Task: estimate the HSE06 ΔSCF on r2SCAN+rVV10 geometries result for a surface Zr atom (bonded to 6 O, and to Br of the adsorbate; 0.8 Å below the adsorbate-free surface's top heavy atom) beside reacted Br2 (split into Br (on Zr) and Br (on O and Zr)) on ZrO2(-111) (monoclinic, clean surface) (θ = 0.75 nm⁻²) (remark: its lab check passed, but had no case like this; its calibration, in a metal, may not carry over; other products may be lower; less sure for a transition metal in a compound).
Answer: BE(Zr 3d5/2) relative to E_vac of the surface prior to adsorption (single-line experimental calibration) 186.65 eV

Task: estimate the PBEsol ΔSCF on r2SCAN+rVV10 geometries result for a Zr atom (in C9H17N2Zr; bonded to 2 N and 5 C, and to F of the surface) of reacted ZrCp(NMe2)3 (split into C9H17FN2Zr (with F from the slab, with no bond to the surface) and C2H6N (on Si)) on α-cristobalite SiO2(101) with 4.9 F per nm² (coverage 0.61 per nm²) (remark: its lab check passed, but had no case like this; its calibration, in a metal, may not carry over; other products may be lower; less sure for a transition metal in a compound).
Answer: BE(Zr 3d5/2) relative to E_vac of the surface prior to adsorption (single-line experimental calibration) 186.14 eV